Calculated properties

We ran LAK on r2SCAN geometries on a Ga atom (bonded to 5 O; 3.74 Å from the defect) at an O vacancy (charge 0; the missing O was bonded to 2 In, 1 Ga and 1 Zn; nearest metals In at 2.0 Å, In at 2.1 Å, Ga at 2.4 Å, Zn at 2.4 Å and In at 3.2 Å) in amorphous InGaZnO4 (remark: such values missed their lab check; a learned potential made the glass) and found that its nuclear quadrupole coupling constant C_Q of ⁷¹Ga is 11.0 MHz.
We ran HSE06 on r2SCAN geometries on a Ga atom (bonded to 5 O; to 4 O without the defect; 3.35 Å from the defect) at an O vacancy (charge +2; the missing O was bonded to 3 Ga; nearest metals Ga at 2.3 Å, Ga at 2.4 Å, Ga at 2.7 Å, Ga at 3.0 Å and Ga at 3.3 Å) in Ga2O3 (amorphous) (remark: such values missed their lab check; a learned potential made the glass) and found that its nuclear quadrupole coupling constant C_Q of ⁷¹Ga is 18.3 MHz.